Calculated properties

A Ni dopant on a B site in c-BN (charge -1, spin 1, about Cs symmetry, nucleus: B with 4 N at 1.50 to 1.58 Å, 2.64 Å from the atom with the most spin, mean of 2 alike) was studied in r²SCAN on HSE06 geometries, where its ¹¹B quadrupolar coupling constant C_Q equals -0.66 MHz and its N↑ − N↓ in the atom's Voronoi cell equals -0.002 electrons.